Computed values

When La6CoPb2 (Fm-3m) is calculated with r2SCAN, the formation energy from the elements is -0.47 eV/atom.
We ran r2SCAN on ZrP2O6F2 (P-3m1) and found that its formation energy from the elements is -2.96 eV/atom.
When Fe64CoSi63 (Pm-3m) is calculated with r2SCAN, the formation energy from the elements is -0.26 eV/atom.
When Y2CdIn (Fm-3m) is calculated with r2SCAN, the formation energy from the elements is -0.53 eV/atom.
When Sr3AlSbO7 (I4mm) is calculated with r2SCAN, the formation energy from the elements is -2.77 eV/atom.
We ran r2SCAN on Sc4S3 (Cmcm) and found that its formation energy from the elements is -1.72 eV/atom.
When Pd13Si2 (P-1) is calculated with r2SCAN, the formation energy from the elements is -0.30 eV/atom.
We ran r2SCAN on Zr8Ge7OsO32 (C2) and found that its formation energy from the elements is -2.71 eV/atom.